r2SCAN meta-GGA run on CSc2 in P-3m1, No. 164, (11-20) face, 6.6 Å film finished: mean distance to the nearest neighbour = 2.131 Å, distance between the film's outermost nuclei = 4.887 Å, shortest distance between two atoms = 2.104 Å
DFT-LDA run on PdPtS4 in Fdd2, No. 43 finished: density of states within about 0.4 eV of the Fermi level = 0.514 states/eV per atom
AM05 run on Co3La3Sb in P6_3/m, No. 176, point defect Bi_Sb, 1 in 4 (remark: doubtful: the cells may differ in a second way, such as a distortion that only some of them made, so their differences needn't come from the stated change) finished: density of states within about 0.4 eV of the Fermi level = 1.238 states/eV per atom, spin polarisation near the Fermi level = -40.41 %, net spin moment of the cell = 10.18 μB, largest spin moment on one atom = 1.193 μB
DFT-LDA run on Ag2HgGeSe2Te2 in Fmm2, (110) surface, 9.2 Å film finished: ionization potential = 5.4 eV
DFT (PBEsol) run on ZnGePAs in Cc, (010) surface, 15.7 Å film finished: electron affinity = 4.6 eV
rSCAN run on AlC3Mo2Nb2 in P6_3/mmc, No. 194 finished: density of states within about 0.4 eV of the Fermi level = 0.449 states/eV per atom
HSE06 hybrid DFT run on CGeSi8 in R3m, No. 160, (11-20) face, 3.7 Å film finished: electron affinity = 4.4 eV
r²SCAN+SOC run on GaLaNPd in P4/nmm, No. 129 finished: density of states within about 0.4 eV of the Fermi level = 0.328 states/eV per atom
r2SCAN meta-GGA run on Ba2CrO6Zr in I4/mmm, No. 139, point defect V_O (q = 0), 30-atom cell finished: density of states within about 0.4 eV of the Fermi level = 0.243 states/eV per atom, spin polarisation near the Fermi level = 100 %, net spin moment of the cell = 8 μB, largest spin moment on one atom = 2.267 μB
HSE06 hybrid DFT run on Cd2Se2Te3Zn3 in Cm, No. 8, point defect Cl_Se (next to 3 Cd and 1 Zn), 16.7% Cl finished: calculated widest gap near the Fermi level = 1.601 eV, calculated gap between filled and empty levels = 0.000 eV
DFT (PBEsol) run on As2CuU in P4/nmm, No. 129, point defect Li_Cu, 1 in 8 finished: substitution energy = -0.6 eV
HSE06 hybrid DFT run on GeO2 in I-4, No. 82, point defect N_O (site 2 of 2), 1 in 24 finished: calculated widest gap near the Fermi level = 3.228 eV, calculated gap between filled and empty levels = 3.228 eV, net spin moment of the cell = 1 μB, largest spin moment on one atom = 0.694 μB [experimental value: undoped GeO2 (rutile, P42/mnm): optical gap 5.35 eV (direct-allowed transition)]